When the removal of one surface atom as NH3(g) on AlN(10-10), with one OH on each top Al and one H on each top N, after adsorbing 1.1 HF per nm² (0.93 nm² surface cell) is calculated with RPBE//r2SCAN+rVV10 (remark: not checked against measurements; a rebuilt layer, which a real surface needn't reach; an upper bound; the starting surface has a lower form), the removal energy of the most easily removed site found, with surface species providing any ligands is 0.20 eV. When the removal of one surface atom as Ti(g) on rearranged form of bare C54-TiSi2(001), after adsorbing 23.0 H per nm² (1.57 nm² surface cell) is calculated with rev-vdW-DF2//r2SCAN+rVV10 (remark: not checked against measurements; a rebuilt layer, which a real surface needn't reach; an upper bound), the removal energy of the most easily removed site found, with surface species providing any ligands is 7.22 eV. When the removal of one surface atom as InF3(g) on HF/fluorinated In2O3(111) (bixbyite, 1.1 HF per nm² adsorbed on a surface with 3.4 bridging F per nm²) (1.78 nm² surface cell) is calculated with rev-vdW-DF2//r2SCAN+rVV10 (remark: not checked against measurements; a rebuilt layer, which a real surface needn't reach; an upper bound), the removal energy of the most easily removed site found, with surface species providing any ligands is 4.96 eV. When the removal of one surface atom as SiF2(g) on Si(110) with one H on every top Si atom after H→F exchange of 2.4 per nm² (1.25 nm² surface cell) is calculated with HSE06//r2SCAN+rVV10 (remark: not checked against measurements; an upper bound), the removal energy of the most easily removed site found, with surface species providing any ligands is 4.49 eV. We ran r2SCAN+rVV10 on the removal of one surface atom as SH(g) on 1L-MoS2 after adsorption of 1.4 H/nm² (1.40 nm² surface cell) (remark: not checked against measurements; an upper bound) and found that its removal energy of the most easily removed site found, with surface species providing any ligands is 2.78 eV. When the removal of one surface atom as Al(g) on O/Al(111) with 10.9 O atoms nm⁻² adsorbed on the originally clean surface (0.83 nm² surface cell) is calculated with r2SCAN+rVV10 (remark: not checked against measurements; an upper bound), the removal energy of the most easily removed site found, with surface species providing any ligands is 5.65 eV. We ran RPBE//r2SCAN+rVV10 on the removal of one surface atom as CuBr2(g) on Br/Cu(111) with 4.6 Br atoms nm⁻² adsorbed on the originally clean surface (0.66 nm² surface cell) (remark: not checked against measurements; an upper bound) and found that its removal energy of the most easily removed site found, with surface species providing any ligands is 2.98 eV. We ran RPBE//r2SCAN+rVV10 on the removal of one surface atom as Mo(g) on F/Mo(100) with 10.1 F atoms nm⁻² adsorbed on the originally clean surface (0.79 nm² surface cell) (remark: not checked against measurements; an upper bound; r2SCAN+rVV10's magnetism here may be an artefact) and found that its removal energy of the most easily removed site found, with surface species providing any ligands is 6.69 eV. When the removal of one surface atom as GaF3(g) on initially adsorbate-free β-Ga2O3(010) surface in a rearranged configuration, at an adsorbed HF loading of 2.9/nm² (1.37 nm² surface cell) is calculated with HSE06//r2SCAN+rVV10 (remark: not checked against measurements; a rebuilt layer, which a real surface needn't reach; an upper bound), the removal energy of the most easily removed site found, with surface species providing any ligands is 4.65 eV. We ran rev-vdW-DF2//r2SCAN+rVV10 on the removal of one surface atom as SiCl(g) on 4H-SiC(0001), with one OH on each top Si atom, after replacing 3.1 OH per nm² by Cl (0.98 nm² cell) (remark: not checked against measurements; an upper bound; on the hexagonally stacked one of this polytype's two terraces; the starting surface has a lower form) and found that its removal energy of the most easily removed site found, with surface species providing any ligands is 8.89 eV. When the removal of one surface atom as LaBr3(g) on hydroxylated (0001) face of hexagonal-phase La2O3 in a rearranged configuration with OH, after exchanging 7.5 OH per square nanometer for bromine (1.20 nm² surface cell) is calculated with r2SCAN+rVV10 (remark: not checked against measurements; a rebuilt layer, which a real surface needn't reach; an upper bound), the removal energy of the most easily removed site found, with surface species providing any ligands is 6.34 eV. When the removal of one surface atom as H2O(g) on initially bare monoclinic ZrO2 (-111) surface at a HBr coverage of 6.8 nm⁻² (1.33 nm² surface cell) is calculated with RPBE//r2SCAN+rVV10 (remark: not checked against measurements; a rebuilt layer, which a real surface needn't reach; an upper bound), the removal energy of the most easily removed site found, with surface species providing any ligands is 0.45 eV. We ran HSE06//r2SCAN+rVV10 on the removal of one surface atom as GaCl3(g) on initially clean GaAs(110) after adsorption of 3.0 Cl atoms per nm² (1.35 nm² surface cell) (remark: not checked against measurements; a rebuilt layer, which a real surface needn't reach; an upper bound) and found that its removal energy of the most easily removed site found, with surface species providing any ligands is 3.44 eV. When the removal of one surface atom as H2O(g) on initially clean α-MoO3(010) surface after adsorption of 10.8 HF molecules per nm² (1.29 nm² surface cell) is calculated with HSE06//r2SCAN+rVV10 (remark: not checked against measurements; a rebuilt layer, which a real surface needn't reach; an upper bound; the slab may be too thin), the removal energy of the most easily removed site found, with surface species providing any ligands is 0.72 eV. We ran r2SCAN+rVV10 on the removal of one surface atom as In(g) on initially bare InP(110) surface at HF coverage of 2.0 nm⁻² (1.47 nm² surface cell) (remark: not checked against measurements; a rebuilt layer, which a real surface needn't reach; an upper bound) and found that its removal energy of the most easily removed site found, with surface species providing any ligands is 4.95 eV. We ran RPBE//r2SCAN+rVV10 on the removal of one surface atom as TiF4(g) on hydroxylated anatase TiO2(001), with 4.7 terminal OH per nm², after replacing 3.1 OH per nm² by F (1.28 nm² cell) (remark: not checked against measurements; a rebuilt layer, which a real surface needn't reach; an upper bound) and found that its removal energy of the most easily removed site found, with surface species providing any ligands is 4.26 eV. We ran r2SCAN+rVV10 on the removal of one surface atom as NiBr2(g) on initially clean NiAl(110) after adsorption of 17.3 Br atoms per nm² (0.92 nm² surface cell) (remark: not checked against measurements; a rebuilt layer, which a real surface needn't reach; an upper bound) and found that its removal energy of the most easily removed site found, with surface species providing any ligands is 2.72 eV. We ran RPBE//r2SCAN+rVV10 on the removal of one surface atom as TiO(g) on initially bare TiN(100), after adsorbing 2.8 O per nm² (0.71 nm² cell) (remark: not checked against measurements; a rebuilt layer, which a real surface needn't reach; an upper bound) and found that its removal energy of the most easily removed site found, with surface species providing any ligands is 5.98 eV. We ran rev-vdW-DF2//r2SCAN+rVV10 on the removal of one surface atom as H2O(g) on hydroxylated α-Al2O3(0001) with 15.3 bridging OH/nm², after adsorption of 5.8 HCl/nm² (1.37 nm² surface cell) (remark: not checked against measurements; an upper bound) and found that its removal energy of the most easily removed site found, with surface species providing any ligands is 1.35 eV. We ran r2SCAN+rVV10 on the removal of one surface atom as H2O(g) on wurtzite-phase ZnO(0001), hydroxylated at 5.6 bridging OH per nm², with a subsequently adsorbed load of 3.7 HF per nm² (1.08 nm² surface cell) (remark: not checked against measurements; a rebuilt layer, which a real surface needn't reach; an upper bound; the polar slab has an unscreened field) and found that its removal energy of the most easily removed site found, with surface species providing any ligands is 1.46 eV. When the removal of one surface atom as Ni(g) on initially bare NiSi(010), in the setting Pnma, whose b is the shortest axis, after adsorbing 10.6 F per nm² (1.13 nm² cell) is calculated with RPBE//r2SCAN+rVV10 (remark: not checked against measurements; a rebuilt layer, which a real surface needn't reach; an upper bound; the starting surface has a lower form), the removal energy of the most easily removed site found, with surface species providing any ligands is 4.93 eV. When the removal of one surface atom as Ir(g) on H/Ir(100) with 3.4 H atoms nm⁻² adsorbed on the originally clean surface (1.18 nm² surface cell) is calculated with rev-vdW-DF2//r2SCAN+rVV10 (remark: not checked against measurements; an upper bound), the removal energy of the most easily removed site found, with surface species providing any ligands is 8.91 eV. When the removal of one surface atom as NH3(g) on initially bare GaN(10-10) surface at HF coverage of 9.1 nm⁻² (0.99 nm² surface cell) is calculated with rev-vdW-DF2//r2SCAN+rVV10 (remark: not checked against measurements; a rebuilt layer, which a real surface needn't reach; an upper bound), the removal energy of the most easily removed site found, with surface species providing any ligands is 1.82 eV. We ran HSE06//r2SCAN+rVV10 on the removal of one surface atom as H2O(g) on HCl-modified hydroxylated α-cristobalite SiO2(101), starting from 4.9 single silanols per nm² and adsorbing 1.2 HCl per nm² (1.63 nm² surface cell) (remark: not checked against measurements; an upper bound) and found that its removal energy of the most easily removed site found, with surface species providing any ligands is 0.72 eV. We ran r2SCAN+rVV10 on the removal of one surface atom as MgF2(g) on initially bare MgO(100) surface at HF coverage of 5.7 nm⁻² (1.41 nm² surface cell) (remark: not checked against measurements; a rebuilt layer, which a real surface needn't reach; an upper bound) and found that its removal energy of the most easily removed site found, with surface species providing any ligands is 6.65 eV. We ran r2SCAN+rVV10 on the removal of one surface atom as GeCl4(g) on initially unpassivated, dimerized germanium (100) in the buckled p(2×2) structure, after adsorbing 12.5 chlorine atoms per nm² (1.28 nm² surface cell) (remark: not checked against measurements; a rebuilt layer, which a real surface needn't reach; an upper bound) and found that its removal energy of the most easily removed site found, with surface species providing any ligands is 2.18 eV. We ran HSE06//r2SCAN+rVV10 on the removal of one surface atom as ZnBr2(g) on rearranged OH-bearing amorphous InGaZnO4 slab with 1.7 Br atoms per nm² in place of OH (1.16 nm² surface cell) (remark: not checked against measurements; an upper bound; one patch of a glass that a learned potential made) and found that its removal energy of the most easily removed site found, with surface species providing any ligands is 3.74 eV. When the removal of one surface atom as PtCl4(g) on initially bare Pt(110), after adsorbing 6.9 Cl per nm² (0.87 nm² cell) is calculated with RPBE//r2SCAN+rVV10 (remark: not checked against measurements; an upper bound; r2SCAN+rVV10's magnetism here may be an artefact), the removal energy of the most easily removed site found, with surface species providing any ligands is 3.57 eV. When the removal of one surface atom as AgCl(g) on initially bare Ag(111), after adsorbing 4.6 Cl per nm² (0.86 nm² cell) is calculated with rev-vdW-DF2//r2SCAN+rVV10 (remark: not checked against measurements; an upper bound), the removal energy of the most easily removed site found, with surface species providing any ligands is 3.13 eV. We ran r2SCAN+rVV10 on the removal of one surface atom as RuO4(g) on O/Ru(0001) with 11.9 O atoms nm⁻² adsorbed on the originally clean surface (0.76 nm² surface cell) (remark: not checked against measurements; an upper bound) and found that its removal energy of the most easily removed site found, with surface species providing any ligands is 8.62 eV. We ran rev-vdW-DF2//r2SCAN+rVV10 on the removal of one surface atom as TaCl(g) on initially clean cubic TaN(100) after adsorption of 1.3 Cl atoms per nm² (0.77 nm² surface cell) (remark: not checked against measurements; an upper bound; the starting surface has a lower form) and found that its removal energy of the most easily removed site found, with surface species providing any ligands is 8.87 eV. We ran rev-vdW-DF2//r2SCAN+rVV10 on the removal of one surface atom as NH3(g) on β-Si3N4(0001) bearing 6.0 NH2 and 6.0 NH per nm², following the adsorption of 1.3 HCl per nm² (1.50 nm² surface cell) (remark: not checked against measurements; an upper bound) and found that its removal energy of the most easily removed site found, with surface species providing any ligands is 0.82 eV.